Calculated properties

DFT-LDA predicts that BaCdO2 (R-3m, No. 166) (remark: without LO-TO splitting) has a highest optical phonon frequency at Γ of 420 cm^-1.
WC gives barium titanium selenide (BaTiSe3) (P4mm, No. 99) a lowest optical phonon frequency at Γ (imaginary shown as negative) of -30.46 cm^-1.
PET-OMat-S (machine-learned potential) predicts that NiSn4 (Fmmm, No. 69) has a volume per atom of 24.6 Å3/atom.
HSE predicts that Ca2ScNbO6 (Fm-3m) has a volume per atom of 12.7 Å3/atom.
r2SCAN+D3(BJ)-ATM predicts that Lu2O6TiZn (R-3, No. 148) (remark: doubtful) has an electron effective mass m* of 2.18 m₀.
revTPSS gives GeSi5 (P3m1, No. 156) an enthalpy of formation of 0.01 eV atom⁻¹.
r2SCAN+D3(BJ) predicts that CsRbNa2ZrTiO6 (Amm2) (remark: doubtful: it includes the strain energy of another functional's geometry) has a ΔH_mix relative to CsRbNa2Ti2O6 (Amm2) and CsRbNa2Zr2O6 (Amm2) of 7.497 meV atom⁻¹.
LAK gives Al2PtTi (P4/mmm, No. 123) a volume per atom of 15.5 Å3/atom.
r²SCAN predicts that Ba2Au2Zn (Immm) (on the lattice of Ba2Rh2Zn) has an average DOS within approximately ±0.2 eV of the Fermi level of 0.499 states/eV per atom, a ħω_p (directional average) of 3.676 eV and an orientationally averaged ρλ figure of merit of 21.07 10⁻¹⁶ Ω m².
GGA-PBEsol predicts that Mo5Nb3 (Fmmm, No. 69) has a volume per atom of 16.0 Å3/atom.
GGA-PBEsol predicts that AgAl4Ti5 (P4/mmm, No. 123) has a lowest optical phonon frequency at Γ (imaginary shown as negative) of 72.26 cm^-1, an e-ph resistivity at 300 K (I ∥ ab) of 19.62 μΩ·cm, a phonon-limited resistivity along the c axis at 300 K of 53.95 μΩ·cm, a total EPC strength λ of 0.377 and an electronic mean free path at T = 300 K of 4.500 nm.
r²SCAN gives AgPd2Sn2 (P-3m1, No. 164) an enthalpy of formation of -0.36 eV atom⁻¹.
r²SCAN predicts that LaBrClI (Pm) (remark: without LO-TO splitting) has a highest optical phonon frequency at Γ of 211 cm^-1.
rVV10 gives Ag6BaMg4Sr (P6/mmm, No. 191) a calculated band gap of 0.00 eV.
PET-OMat-S+D3(BJ) (machine-learned potential) predicts that GeBiTe3 (R-3) has an enthalpy of formation of -0.14 eV atom⁻¹.
PET-OMat-S (machine-learned potential) gives ScTi3Sb2P2 (P3m1) a Voigt–Reuss–Hill shear modulus of 59.87 GPa, a modulus of elasticity (Hill average) of 150.6 GPa, an elastic stiffness c11 of 157.3 GPa, an elastic stiffness c12 of 64.96 GPa, an elastic stiffness c13 of 79.99 GPa and an elastic stiffness c33 of 170.6 GPa.
revTPSS predicts that RuSiY (P4/nmm, No. 129) (in the unit cell of YFeSi) has an average DOS within approximately ±0.2 eV of the Fermi level of 0.727 states/eV per atom.
r²SCAN predicts that CrMn2Ni (Fm-3m) (+2.4% biaxial strain in the (001) plane) has a lowest optical phonon frequency at Γ (imaginary shown as negative) of 148.8 cm^-1.
mBJ predicts that InAl3As4 (Amm2) (on the lattice of InAl3P4) has a calculated lowest direct band-gap energy E_dir of 1.735 eV.
r2SCAN+D3(BJ) gives AsB2NbTa2 (Amm2, No. 38) an average DOS within approximately ±0.2 eV of the Fermi level of 0.675 states/eV per atom.
PET-OMAD-S (machine-learned potential) predicts that Ga2SiSnSr3 (Imm2, No. 44) has an enthalpy of formation of -0.56 eV atom⁻¹.
r²SCAN predicts that FeNaO3 (R-3, No. 148) (remark: without LO-TO splitting) has a highest optical phonon frequency at Γ of 674 cm^-1.
EAM (force field) predicts that Mo2Ti2Zr (R-3m, No. 166) has an elastic stiffness c44 of 46.85 GPa, an isotropic Poisson ratio (VRH) of 0.326, a vL (polycrystal) of 5.641 km/s, a transverse acoustic velocity vT in polycrystalline form of 2.869 km/s and a θD from elastic constants of 368.8 K.
rMS-RPBEl predicts that F6MgZn2 (P-31m, No. 162) has a volume per atom of 11.9 Å3/atom.
rVV10 predicts that CdTe2Zn (P3m1, No. 156) has a lowest optical phonon frequency at Γ (imaginary shown as negative) of -25.17 cm^-1.
GGA-PBEsol predicts that AlGaIn2Se6 (P1, No. 1) (under 2 GPa) has a volume per atom of 25.0 Å3/atom.
N12 gives LaNi4Y3 (Cm, No. 8) a volume per atom of 20.2 Å3/atom.
optPBE-vdW predicts that Cl6STl2 (Fm-3m, No. 225) has an enthalpy of formation of -0.78 eV atom⁻¹.
DFT-LDA predicts that CuInZr (F-43m, No. 216) (in the unit cell of ZrAuIn) has a lowest optical phonon frequency at Γ (imaginary shown as negative) of 139.6 cm^-1.
MACE-MPA-0 (machine-learned potential) predicts that Sc3P2Se (Immm) (remark: without LO-TO splitting) has a highest optical phonon frequency at Γ of 312 cm^-1.
rSCAN predicts that NiPTa (P-6m2, No. 187) has an enthalpy of formation of -0.76 eV atom⁻¹.
GGA-PBEsol gives Mo5Pt (Cmmm, No. 65) a compression modulus of 280 GPa.